DFT results

formula & case & method & interatomic distance between bonded O and H atoms [angstrom] & interatomic distance between bonded O and Al atoms [angstrom] & oxygen–niobium bond distance to the adsorbate [angstrom] & shortest H···O distance as hydrogen-bond donor [angstrom] \\
\hline
hydroxylated α-Al2O3(0001), with 15.3 bridging OH per nm² & surface O atom (bonded to H and Al, and to Nb of the adsorbate; donating 2 H bonds to O; 0.2 Å above the adsorbate-free surface's top heavy atom) beside intact adsorbed Nb(OEt)5, coverage 0.73 per nm² & r2SCAN+rVV10 & 0.99 & 1.91 & 2.23 & 1.94 \\